DFT results

| Crystal | System | Method | Remark | Result |
|---|---|---|---|---|
| elementary step SiH2Cl2* + * → SiHCl2* + H* on NbSi2(10-12) with Si termination | - | RPBE//rev-vdW-DF2 | - | ETS − EIS, with the adsorbed reactant as initial state 0.03 eV; TS energy vs. gas-phase reactant 0.01 eV |
| reaction MoO2(acac)2(g) + 4 HCHO(g) → Mo(s) + 2 C2H2(g) + 10 CO(g) + 9 H2(g) | acac: acetylacetonate | RPBE//rev-vdW-DF2 | this method missed its lab check, putting depositions too far uphill | reaction energy (electronic) 14.52 eV; ΔG at 200 °C with each gas at 1 bar 1.50 eV; ΔG at 300 °C with each gas at 1 bar -0.74 eV; ΔG at 400 °C with each gas at 1 bar -2.98 eV |
| the gas-phase dissociation Rh(MeCp)(C2H4)2 → Rh(MeCp)(C2H4) + C2H4 | - | PBE0-D3(BJ)//ωB97X-D3(BJ) | not checked against measurements | ΔE_diss(0 K) 1.70 eV |
| SiGe (F-43m) with Ga replacing 3.7% of the Si atoms (8.7×10²⁰ cm⁻³) | periodically doped ordered alloy, neutral impurities, r2SCAN cell parameters from before doping, excluding SOC | r²SCAN | the same calculation in HSE06 missed its lab check | calculated energy gap change due to doping, between the band edges of host character -0.080 eV |
| Ge-H cleavage reaction between the OH⁻ anion and SiGe in aqueous media (cluster model: GeH2(SiH3)-H) | direct reaction in 1 M etchant without forming an adduct, 3 extra explicit solvent waters | LC-ωPBE-D3(BJ)/SMD//B3LYP-D4 | this method missed its lab check; no saddle was found, so a constrained structure stands in for it | relative Gibbs free energy of TS1 (Ge-O bond making, Ge-H bond breaking, 25 °C, separated reactants = 0) 127.3 kJ/mol |
| polar orthorhombic (Pca21) HfO2 with Y on 12.5% of the cation sites, Ce on 6.25% of the cation sites and compensating vacancies on 3.12% of the O sites | stress-free, one quasi-random Hf26Y4Ce2O62 cell, lowest unconstrained path found for polarization reversal in 32 formula units | r²SCAN | not checked against measurements; the polar phase is strongly distorted | energy barrier for polarization reversal 69.0 meV per formula unit |
| α-alumina | Mg-vacancy pair (Mg_Al–Va_O), energetically preferred configuration in each charge state | r²SCAN | not checked against measurements | ε(+/0) − Ev 3.06 eV; ∂(ε(+1/0) − E_VBM)/∂P -14 meV/GPa; pressure coefficient of the depth of the (+1/0) charge transition level below the conduction band edge 63 meV/GPa |
| free-standing rutile (P42/mnm) TiO2(001) slab with 10 cation layers | 2×2 supercell, 12 H2O adsorbed on each surface per 84 Å² cell | r2SCAN+rVV10 | not checked against measurements; some molecules are loosely bound and turn easily; sensitive to the arrangement of H | mean Bader charge of H2O bound to no cations (at the face with the higher vacuum level) 0.01 e; average bond length of H2O bonded to 1 cation on the surface with the higher vacuum level 2.20 Å; average Bader charge of H2O bonded to 1 cation on the surface with the higher vacuum level 0.01 e |